ordered Sn0.4Ge0.6S0.2Te0.7Se0.1 in Pm was studied in MACE-MPA-0 (machine-learned potential), where its energy relative to the composition-weighted average of Sn2Ge3SSe4 and Sn2Ge3STe4 in their R3m forms equals 5.788 meV atom⁻¹.